Computed values

compound; case; functional; remark; result
amorphous In-Ga-Zn oxide (In:Ga:Zn = 3:1:2); O atom (bonded to 3 In and 1 Ga at 1.98 to 2.17 Å), defect-free, quenched sample 4; r2SCAN meta-GGA; "such values missed their lab check; a learned potential made the glass"; "quadrupole coupling C_Q of ¹⁷O 1.90 MHz; field-gradient asymmetry η 0.61"
In-Ga-Zn oxide (amorphous, 2:1:3 metal atomic ratio); O atom (bonded to 2 In and 1 Zn at 1.92 to 2.08 Å), sample 2, generated by quenching, no defect introduced; r2SCAN with semicore states; "such values missed their lab check; a learned potential made the glass"; quadrupole coupling C_Q of ¹⁷O 5.06 MHz